Calculated properties

[r2SCAN+U] MnZnF6 (P-31c): magnetic moment per atom = 0.38 μB per atom; vs experiment: MnZnF6 (LiSbF6 type, R-3): saturation moment per atom = 0.359 μB (4.2 K, magnetization vs 1/H)